Simulation summary

Within DFT-HSE06, substitutional Ag (AgSi) in c-elemental silicon (charge 0, spin 1/2, about Cs symmetry, nucleus: Si with 4 Si at 2.34 to 2.36 Å, 6.73 Å from the atom with the most spin, mean of 3 alike) (remark: not the lowest state that a search found; not HSE06's ground state; may be spin-contaminated; sensitive to the k-mesh; rough, as it's sensitive to the k-mesh; the isotropic part lacks core polarization) is found to have an isotropic ²⁹Si hyperfine coupling a of 18.6 MHz and an axial ²⁹Si hyperfine coupling b (A∥ = a + 2b) of 3.97 MHz.